DFT results

When C on Si's site with added H (charge -1; 3.8 Å into the Si from the interface; nearest its centre are C at 0.6 Å, H at 0.6 Å and Si at 2.1 Å) in a stack of SiO$_{2}$ layer on the (001) surface of silicon is calculated with PBEsol on HSE06 geometries (remark: atoms' shifts narrowly missed their lab check; one small model of the interface), the defect-induced initial-state Si 2p CLS of a single atom at 4.3 Å from the centre of the defect is -0.57 eV.

When an O vacancy (charge 0; 2.5 Å into the amorphous SiO2 from the interface at the C face (000-1) of 4H-SiC; nearest its centre are Si at 1.3 Å, Si at 1.4 Å and O at 2.3 Å) in a stack of SiO$_{2}$ on the polar planes of SiC (4H polytype) is calculated with PBEsol on HSE06 geometries (remark: atoms' shifts narrowly missed their lab check; one small model of the interface), the defect-induced initial-state Si 2p CLS of a single atom at 3.3 Å from the centre of the defect is -0.08 eV, the defect-induced initial-state Si 2p CLS of a single atom at 3.6 Å from the centre of the defect is 0.09 eV, the initial-state contribution to the defect-induced Si 2p binding-energy shift ΔE$_{B}$ of an individual atom 3.8 Å from the defect center (algebraically lower of 2 distinct shifts at that distance) is -0.05 eV and the initial-state Si 2p BE shift due to the defect for the atom with the higher of 2 distinct values 3.8 Å from its center is 0.10 eV.